Calculated properties

- Sb<sub>2</sub>(SO<sub>4</sub>)<sub>3</sub> in P2<sub>1</sub>/c, Co on the Sb site (CoSb), 4e site (0.35, 0.06, 0.78): r2SCAN with HSE06 band edges (remark: further charges may be stable) (0/1−) acceptor level above the valence band 1.40 eV, (0/1−) acceptor level below the conduction band 4.18 eV, (1−/2−) double acceptor level above the valence band 4.79 eV, (1−/2−) double acceptor level below the conduction band 0.79 eV
- CuScS2 in P3m1, Nd on Cu's site: HSE (remark: further charges may be stable; 4f levels left out) (2+/1+) double donor level above the valence band 1.36 eV, (2+/1+) double donor level below the conduction band 0.53 eV
- Mg<sub>2</sub>GaPN<sub>4</sub> in Pmn2<sub>1</sub>, Mg vacancy (VMg): r2SCAN with HSE06 band edges (1−/2−) double acceptor level above the valence band 1.91 eV, (1−/2−) double acceptor level below the conduction band 2.14 eV
- zinc-blende GaP in F-43m, interstitial P: r2SCAN with HSE06 band edges (0/1−) acceptor level above the valence band 1.34 eV, (0/1−) acceptor level below the conduction band 0.93 eV